Calculations on the neutral point defect V_S (next to 4 Cd) in Cd3ZnS2Te2 [Pmm2] (calculated in a cell of 32 atoms) with CAM-B3LYP yield a theoretical width of the largest electronic gap close to E_F of 4.186 eV and a theoretical occupied-unoccupied gap of 4.186 eV.

With PBEsol, we obtain for a neutral Te-on-Pd antisite (next to 2 Sb and 4 Te) in Pd2SbTe3 [P-3] (36-atom cell, from the pure elements) a ΔE_f of 1.60 eV.

With LDA, we obtain for BaIrIn4 [Pmma] a density of states within about 0.4 eV of the Fermi energy of 0.361 states/eV per atom.

Calculations on the neutral point defect V_Hf in HfTaSSe3 [P3m1] (calculated in a cell of 24 atoms) with rVV10 yield a density of states within about 0.4 eV of the Fermi energy of 0.653 states/eV per atom.